Calculated properties

DFT (r2SCAN) predicts that Sr8MgZn2 (C2/m, No. 12) has a minimum Sr–Zn interatomic distance of 3.34 Å and a minimum Sr–Mg interatomic distance of 3.69 Å.
DFT (r2SCAN) gives La4IrPt2 (C2/m, No. 12) a minimum La–Pt interatomic distance of 2.91 Å and a minimum La–Ir interatomic distance of 2.94 Å.
DFT (r2SCAN) predicts that WMnB (Pmma) has a first-neighbor distance r(B–B) of 1.90 Å, a minimum Mn–B interatomic distance of 2.15 Å and a minimum W–B interatomic distance of 2.34 Å.
r2SCAN+rVV10 gives C7H9Br4NTi (Aea2, No. 41) a minimum H–C interatomic distance of 1.08 Å, a minimum N–C interatomic distance of 1.35 Å, a minimum N–Ti interatomic distance of 2.17 Å and a minimum Ti–Br interatomic distance of 2.37 Å.
DFT (r2SCAN) gives FeRhPt (Cmcm) a minimum Fe–Pt interatomic distance of 2.63 Å and a minimum Fe–Rh interatomic distance of 2.65 Å.
r2SCAN+rVV10 predicts that CaAl4Te7 (Pmn2_1, No. 31) has a minimum Al–Te interatomic distance of 2.59 Å and a minimum Ca–Te interatomic distance of 3.07 Å.
DFT (r2SCAN) predicts that CaMgCu17 (R3m, No. 160) has a first-neighbor distance r(Cu–Cu) of 2.41 Å, a minimum Mg–Cu interatomic distance of 2.94 Å and a minimum Ca–Cu interatomic distance of 2.98 Å.
DFT (r2SCAN) predicts that Sr5Pt19 (R-3m, No. 166) has a first-neighbor distance r(Pt–Pt) of 2.68 Å and a minimum Sr–Pt interatomic distance of 3.13 Å.
DFT (r2SCAN) gives CuIn (C2/m) a minimum Cu–In interatomic distance of 2.61 Å and a first-neighbor distance r(Cu–Cu) of 2.67 Å.
DFT (r2SCAN) gives Y2ScRh4Ge3 (P-4m2) a minimum Rh–Ge interatomic distance of 2.43 Å, a minimum Sc–Rh interatomic distance of 2.62 Å and a minimum Y–Ge interatomic distance of 3.11 Å.
DFT (r2SCAN) gives TlCuCrS3 (P2_1/m, No. 11) a minimum Cu–S interatomic distance of 2.26 Å, a minimum Cr–S interatomic distance of 2.37 Å and a minimum Tl–S interatomic distance of 3.11 Å.
DFT (r2SCAN) predicts that Hf7Co3 (P6_3mc, No. 186) has a minimum Hf–Co interatomic distance of 2.51 Å.
r2SCAN+U predicts that Cu3Mn4ThO12 (Im-3, No. 204) has a minimum Mn–O interatomic distance of 1.95 Å, a minimum Cu–O interatomic distance of 1.97 Å and a minimum Th–O interatomic distance of 2.55 Å.
r2SCAN+rVV10 gives Cs2SrI4 (C2/m, No. 12) a minimum Sr–I interatomic distance of 3.26 Å and a minimum Cs–I interatomic distance of 3.86 Å.
r2SCAN+U predicts that Rb2MnP4O12 (P21/c) has a minimum P–O interatomic distance of 1.48 Å, a minimum Mn–O interatomic distance of 2.16 Å and a minimum Rb–O interatomic distance of 2.84 Å.
r2SCAN+rVV10 predicts that NaAcCu2Sb2 (P-3m1, No. 164) has a minimum Cu–Sb interatomic distance of 2.59 Å, a minimum Na–Cu interatomic distance of 3.25 Å and a minimum Ac–Sb interatomic distance of 3.39 Å.
r2SCAN+rVV10 predicts that CdAsCl (P2_1/m, No. 11) has a first-neighbor distance r(As–As) of 2.49 Å and a minimum Cd–Cl interatomic distance of 2.55 Å.
r2SCAN+U predicts that ordered MnIn0.5Ga0.5O3 (R3, No. 146) has a minimum Mn–O interatomic distance of 1.92 Å, a minimum Ga–O interatomic distance of 1.95 Å and a minimum In–O interatomic distance of 2.10 Å.
r2SCAN+U gives BiMnIrO6 (P42nm) a minimum Ir–O interatomic distance of 1.93 Å, a minimum Mn–O interatomic distance of 2.01 Å and a minimum Bi–O interatomic distance of 2.13 Å.
DFT (r2SCAN) gives CoRu4Ir4 (I4/mmm, No. 139) a first-neighbor distance r(Ru–Ru) of 2.62 Å, a first-neighbor distance r(Ir–Ir) of 2.67 Å and a minimum Co–Ir interatomic distance of 2.68 Å.
r2SCAN+U predicts that Ce2PuO4Te (P4/mmm, No. 123) has a minimum Ce–O interatomic distance of 2.31 Å, a minimum Pu–O interatomic distance of 2.41 Å and a minimum Ce–Te interatomic distance of 3.50 Å.
DFT (r2SCAN) gives Cd2Ge3O8 (C2/m, No. 12) a minimum Ge–O interatomic distance of 1.86 Å and a minimum Cd–O interatomic distance of 2.21 Å.
DFT (r2SCAN) predicts that ordered Rb0.5K1.5ZnPb (Pm, No. 6) has a minimum Zn–Pb interatomic distance of 2.66 Å, a minimum K–Pb interatomic distance of 3.72 Å, a first-neighbor distance r(K–K) of 3.77 Å and a minimum Rb–K interatomic distance of 3.78 Å.
DFT (r2SCAN) predicts that LiCoN (Pnma, No. 62) has a minimum Co–N interatomic distance of 1.84 Å and a minimum Li–N interatomic distance of 2.02 Å.
DFT (r2SCAN) gives CaAl2Si2 (P-3m1, No. 164) a minimum Al–Si interatomic distance of 2.50 Å and a minimum Ca–Si interatomic distance of 3.04 Å.
DFT (r2SCAN) predicts that ScCu2AgGa2 (P-3m1, No. 164) has a minimum Cu–Ga interatomic distance of 2.45 Å, a minimum Cu–Ag interatomic distance of 2.83 Å and a minimum Sc–Ga interatomic distance of 2.89 Å.
DFT (r2SCAN) predicts that Rb2VOF5 (I4mm, No. 107) has a minimum V–O interatomic distance of 1.61 Å, a minimum V–F interatomic distance of 1.84 Å and a minimum Rb–F interatomic distance of 2.99 Å.
r2SCAN+rVV10 gives La4Sb2PN2 (C2/m, No. 12) a minimum La–N interatomic distance of 2.25 Å, a first-neighbor distance r(Sb–Sb) of 2.77 Å and a minimum La–P interatomic distance of 2.93 Å.
r2SCAN+U predicts that BiFe2InO6 (R3, No. 146) has a minimum Fe–O interatomic distance of 1.94 Å, a minimum In–O interatomic distance of 2.17 Å and a minimum Bi–O interatomic distance of 2.34 Å.
DFT (r2SCAN) predicts that FeCo5 (Cmmm, No. 65) has a first-neighbor distance r(Co–Co) of 2.44 Å and a minimum Fe–Co interatomic distance of 2.48 Å.
DFT (r2SCAN) predicts that Sc3Ru2Ga4 (C2/m, No. 12) has a minimum Ru–Ga interatomic distance of 2.47 Å and a minimum Sc–Ga interatomic distance of 2.78 Å.
DFT (r2SCAN) predicts that Ho2RuB6 (Pbam, No. 55) has a first-neighbor distance r(B–B) of 1.72 Å, a minimum Ru–B interatomic distance of 2.33 Å and a minimum Ho–B interatomic distance of 2.59 Å.